{"compound": "Ir₅Sn₇", "space_group": "#107", "system": "ruthenium at the iridium position (RuIr) (9-fold site), 1-in-15 replacement", "method": "r2SCAN+rVV10", "energy of substitution [eV]": 0.33}